First-principles data

[DD-RSH-CAM] rhombohedral YOF (No. 166), substitutional Ca impurity at the Y site (CaY) (remark: this charge state isn't settled): distance from the Ca atom to its nearest neighbour, F (charge +3) = 2.17 Å, displacement of the Ca atom from the lattice site (charge +3) = 0.57 Å